Computed values

| Crystal | Symmetry | Case | Method | Remark | Result |
|---|---|---|---|---|---|
| monoclinic hafnium(IV) oxide | P21/c, no. 14 | Zr_{Hf}–In_{Hf} complex, charge 0, spin 1/2, about C1 symmetry, nucleus: Hf with 7 O at 2.07 to 2.18 Å, 2.07 Å from the atom with the most spin | HSE06 | - | spin density integrated over the atom's Voronoi cell -0.017 electrons; spin-up minus spin-down s occupation in the atom's PAW sphere -0.001 electrons; Np↑ − Np↓ in the atom's PAW sphere -0.001 electrons; d-projected spin magnetization within the atom's PAW sphere -0.017 electrons |
| RhSi (rhodium monosilicide) | Pnma, no. 62 | V_Si–Br complex, bromine with 6 Rh and 4 Si in its coordination shell | r2SCAN | rough, from a coarse k-mesh | Ω_rel 8.6 Å³ |
| monoclinic zirconium(IV) oxide | P21/c, no. 14 | Ge_{Zr}–Ge_{Zr} complex, charge +1, spin 1/2, about Ci symmetry, nucleus: Zr with 7 O at 2.03 to 2.44 Å, 3.92 Å from the atom with the most spin, mean of 2 alike | r2SCAN on HSE06 geometries | the isotropic part lacks core polarization; in a test radical the isotropic part was over 25% off the all-electron value | ⁹¹Zr dipolar hyperfine term T (A∥ = a_iso + 2T) -0.38 MHz |
| gaseous CoH(iPr-amd) | - | name: (N,N'-diisopropylacetamidinato)hydridocobalt | ωB97M-V//ωB97X-D3(BJ) | not checked against measurements | adiabatic electron affinity 0.65 eV; anion vertical detachment energy 1.01 eV |
| bare GaN (10-10) substrate | - | surface Ga atom (bonded to 3 N, and to O of the adsorbate; 0.1 Å above the adsorbate-free surface's top heavy atom) beside reacted RuO4 (split into O3Ru (on Ga and N) and O (on Ga)), 1.01 nm⁻² coverage | PBEsol ΔSCF on r2SCAN+rVV10 geometries | its lab check passed, but had no case like this; other products may be lower; less sure, as electrons probably drifted into a level that the hole pulls down | gallium 2p3/2 core-electron binding energy shift (ΔCEBE) from the same level in the substrate 0.72 eV |
| the gas-phase dissociative electron attachment e⁻ + NbF4(OiPr) → NbF3(OiPr) + F⁻ | - | - | B2GP-PLYP-D3(BJ)//ωB97X-D3(BJ) | not checked against measurements | thermodynamic threshold energy at 0 K 2.09 eV |
| Ir(111)-(2×2)-O (θ = 1/4, fcc sites) | - | surface Ir atom (bonded to 9 Ir, and to S of the adsorbate; 1.1 Å below the adsorbate-free surface's top heavy atom) beside reacted SOCl2 (split into ClOS (on Ir and O) and Cl (on Ir)), 0.98 nm⁻² coverage | r2SCAN+rVV10 | other products may be lower | min. Ir-Ir bond distance 2.71 Å; length of the longest iridium–iridium bond 2.78 Å; d(Ir–S_ads) 2.18 Å |
| a-GaZnO (Ga:Zn = 5:1) | - | O atom (of a hydroxyl; neighbours Ga at 1.90 Å (which has 4 O), Zn at 1.97 Å (4 O); H at 1.032 Å; 1.03 Å from the defect) at interstitial H (charge +1; as a hydroxyl; nearest metals Ga at 2.3 Å, Zn at 2.3 Å, Ga at 2.7 Å, Ga at 3.0 Å and Ga at 3.6 Å) | r2SCAN with half a core hole | such values missed their lab check; a learned potential made the glass | O K-edge absorption onset shift relative to the same atom without the defect 1.14 eV; O K-edge NEXAFS centroid shift referenced to the same atom without the defect 1.52 eV |
| HfZrO4 (hafnium zirconate) | Pc, no. 7 | Si_{Hf}–Al_{Zr} complex, polar orthorhombic phase, Hf and Zr in alternate (001) planes, charge 0, spin 1/2, about C1 symmetry, nucleus: Hf with 7 O at 2.09 to 2.25 Å, 3.66 Å from the atom with the most spin | HSE06 | a lower, rearranged state exists; the isotropic part lacks core polarization | ¹⁷⁷Hf A-tensor eigenvalue of smallest magnitude -6.79 MHz; ¹⁷⁷Hf principal hyperfine coupling constant (middle by magnitude) -7.33 MHz; largest-magnitude principal value of the ¹⁷⁷Hf hyperfine tensor -7.62 MHz |
| penetration of atomic oxygen into the silicon-terminated (112) surface of tetragonal-phase MoSi2 | - | O coverage 9.7 nm⁻² (8 per cell), least strongly bound atom, lowest-energy subsurface site at depth ≤ 2.15 Å → lowest-energy site at depth 2.15–4.3 Å, others stay on the surface | RPBE on rescaled rev-vdW-DF2 geometries | not checked against measurements; the layer reconstructs the surface, and other reconstructions may be lower; a whole plane shifted sideways, so it may depend on the slab's size; metastable, as a structure with a displaced host atom lies over 1 eV lower; not the effective barrier, as the route passes a lower minimum that would trap the atom | ETS − EIS without zero-point energy 3.19 eV |
| Mo (molybdenum) | Im-3m, no. 229 | free-standing wire, 1.95 nm across and running along [100],, 60 atoms per unit cell, T = 300 K, transport along the wire axis | r2SCAN | not checked against measurements | conductance in the ballistic limit 30.1 G₀; specific ballistic conductance Gb/A 0.780 ×10¹⁵ S/m²; ratio of ballistic conductance per cross-sectional area to that of the bulk 0.634; conductivity relative to bulk at the same constant relaxation time 0.368 |
| reaction RhCp(CO)2* → Rh(CO)2* + (Cp)* on Rh(111) precovered with 5.7 CO per nm² | - | cell cross-section 1.57 nm^2 | rev-vdW-DF2 | DFT didn't follow the whole path | Rh–C distance in the transition state, breaking bond 2.17 Å; transition-state imaginary-mode wavenumber with immobile slab atoms, sign dropped 108 1/cm; q_Bader(ads) at the TS 0.13 e; zero-point energy contribution to the forward activation barrier -0.09 eV |
| amorphous In-Ga-Zn-O (In:Ga:Zn = 1:3:6) | - | O atom (neighbours Zn at 1.93 Å (which has 4 O), Zn at 1.96 Å (4 O), Zn at 1.99 Å (4 O), Zn at 2.04 Å (4 O)), melt-quench model no. 6, without defects, 1 eV smearing, energy calibration from the experimental ZnO peak position | LAK with a full core hole on r2SCAN geometries | not checked against measurements; a learned potential made the glass | O K-edge absorption cross section at the 1st of 3 peaks 1.30 Mb; O K-edge XANES peak height (absolute cross section, 2nd of 3 peaks) 0.52 Mb; O K-edge absorption cross section at the 3rd of 3 peaks 0.48 Mb |
| HF2⁻-mediated Ge–Si bond breaking with NH4⁺ participation in the SiGe model compound GeH(OH)2-SiH3 in water | - | 3 extra explicit H2O, [preassociated etchant] = 1 M, associative mechanism | ωB97M-V/SMD//B3LYP-D4 | this method missed its lab check; the change with temperature is unreliable; ωB97M-V's barriers for Ge and SiGe are far above those from measured etch rates | Gibbs free energy barrier at 80 °C (largest rise from the reactants or any preceding minimum) 161.3 kJ mol⁻¹; log10 of the Eyring rate constant per bond (s⁻¹) at 80 °C and 1 M preassociated etchant -11.0 |
| extra Cl atom at an interstitial site in a stack of monoclinic HfO2(001) between Ti3AlC(001) electrodes | - | N = 7.5×10¹³ cm⁻², 1.9 Å from the electrode's outermost plane at interface 1 | r2SCAN | one site in one model | defect-to-electrode electron transfer (Bader charge analysis) -0.64; minimum bond length at the Cl atom (Cl–Al bond) 2.250 Å; QTAIM atomic charge of Cl -0.92 e |
| reaction of GaF3 with SiHCl3 to form Ga(SiCl3)F2 and HF in the gas phase | - | - | ωB97M-V//ωB97X-D3(BJ) | - | Eckart tunneling coefficient of the highest-lying transition state at 100 °C 2.2; Eckart tunneling coefficient of the highest-lying transition state at 200 °C 1.6; Eckart tunneling coefficient of the highest-lying transition state at 300 °C 1.4; Eckart tunneling coefficient of the highest-lying transition state at 400 °C 1.3 |
| oxidation of the In–As bond in the InAs cluster model In(OH)2(H2O)-AsH2 by H2O2 in aqueous solution | - | additional explicit waters: none, etchant: 1 mol/L, oxidation mechanism: stepwise | LC-ωPBE-D3(BJ)/SMD//B3LYP-D4 | this method missed its lab check; the change with temperature is unreliable; B3LYP-D4 and ωB97M-V disagree, so the saddle may be misplaced; the metal has fewer neighbors than in many solids, so may react far more easily than its film; the metal may hold too few waters; ωB97M-V's barriers on metals are below measured ones | log10 of the reaction rate per bond in 1/s from the Eyring equation at 80 °C with 1 M etchant -9.7 |
| antipolar Pbca-HfO2 with 6.25% of the host cations replaced by scandium and 1.56% of the oxygen sites left vacant to compensate | - | 0% biaxial strain relative to the polar phase's (111) plane, lowest-energy orientation for this phase, one Hf30Sc2O63 SQS cell | HSE06 on r2SCAN+rVV10 geometries | not checked against measurements | HOMO offset relative to the polar Pca2_1 film, with levels aligned at the anions -0.11 eV; ΔEC relative to the polar Pca21 film (aligned at the anions) -0.05 eV |
| Mo-site Nb next to a S-site P in an unsupported 2H-MoS2 monolayer | - | - | dielectric-dependent range-separated hybrid r2SCAN | such values missed their lab check | (0/-) CTL above the VBM 1.01 eV; (0/-) CTL below the CBM 1.74 eV; ε(0/-1) vs. vacuum -5.65 eV; (-/2-) CTL above the VBM 2.17 eV; (-/2-) CTL below the CBM 0.59 eV; ε(-1/-2) vs. vacuum -4.49 eV |
| h-boron nitride | P63/mmc, no. 194 | N_{B}–N_{B} complex, charge state -1, total spin S = 1/2, near-C1 symmetry, experimental lattice constants | DD-PBE0 on HSE06 geometries | a lower, rearranged state exists | summed spin population Σρ(B) 0.13 electrons; summed spin population Σρ(N) 0.87 electrons |
| Al-site-doped AlP (F-43m) with 7.6×10²⁰ Be atoms per cm³ (3.12% of that sublattice) | - | periodically repeated neutral dopants, lattice constants fixed at the undoped r2SCAN values, no SOC | TASK on r2SCAN geometries | not checked against measurements | energy of the VBM above the Fermi level for the undoped host at the same hole concentration, assuming rigid bands 0.132 eV; Fermi-level density of states N(EF) for the same number of holes in rigid host bands 8.3e+21 per eV per cm³ |
| a free-standing (111) film of 6 cation layers cut from polar orthorhombic (Pca21) Hf0.5Zr0.5O2 | - | polar axis c, Hf and Zr in alternate planes, with 1 × (OH⁻ added on the positive face and H⁺ added on the negative face), doped with 1 Sr for Hf and 1 O vacancy per 45 Å² cell, dopants in the middle layers | r2SCAN+rVV10 | not checked against measurements; the doped film is only metastable | average bond-vector change from doping in cation layer 1, counting from the positively polarized face 0.02 Å; average bond-vector change from doping in cation layer 2, counting from the positively polarized face 0.03 Å; average bond-vector change from doping in cation layer 3, counting from the positively polarized face 0.13 Å; average bond-vector change from doping in cation layer 4, counting from the positively polarized face 0.64 Å; average bond-vector change from doping in cation layer 5, counting from the positively polarized face 0.52 Å; average bond-vector change from doping in cation layer 6, counting from the positively polarized face 0.41 Å |
| aqueous-phase hydrolysis of the Si-C linkage by H3O⁺ in the Si(CH3)(OH)2-CH3 cluster representing a low-κ organosilicate dielectric | - | 3 additional explicit water molecules, 1 M etchant, dissociative pathway | B3LYP-D4/C-PCM | this method missed its lab check; probably too high, as the hydronium must stay beside the bond | increase in Gibbs energy at 25 °C across the pair of points setting the barrier in ωB97M-V 157.9 kJ mol⁻¹ |
| amorphous In-Ga-Zn oxide (In:Ga:Zn = 1:1:2) | - | In atom (bonded to 5 O and 1 H; to 6 O without the defect; 1.91 Å from the defect) at an O vacancy holding two H (charge 0; as two H on metals; the missing O was bonded to 2 In and 2 Zn; nearest metals Zn at 1.8 Å, In at 2.2 Å, In at 2.4 Å, Zn at 2.6 Å and Ga at 3.3 Å) | r2SCAN | such values missed their lab check, which had only other elements; a learned potential made the glass | ¹¹⁵In quadrupolar coupling constant C_Q -188 MHz; asymmetry parameter of the nuclear quadrupole interaction 0.28 |